DFT results

PBEsol predicts that monoclinic Nb2MoSiGe5 (C2) has a calculated electronic band gap of 0.00 eV.

B1WC gives orthorhombic KTlInF7 (Imma) (Imm2 chemical order, 0% hetero-pairs) a calculated electronic band gap of 4.37 eV.